Computed values

[PBEsol] In1 Mo2 O8 Sc1 (No. 164), on the lattice of InAlMo2O8: static dielectric constant = 13.1